Simulation summary

hexagonal Ta9Ni2S6 (P-62m), Se_S defect (4-fold site), Se doping level: 8.33% by r²SCAN → mean density of states in a window of roughly ±0.4 eV centred on EF 0.436 states/eV per atom